At the PBEsol level, a (110)-oriented surface of CrMnIrSi (chromium manganese iridium silicide) (F-43m, no. 216) (film thickness 6.2 Å) (remark: doubtful) shows a γ_surf of 2.72 J m⁻².

At the r²SCAN level, a (100)-oriented surface of Ta-Pt-Pd compound TaPt2Pd (Pmmn, no. 59) (film thickness 13.6 Å) shows a vacuum work function of 4.98 eV.